1. RbK5P2 (P3m1), (11-20) surface, 14.1 Å film: r2SCAN ionization potential 2.2 eV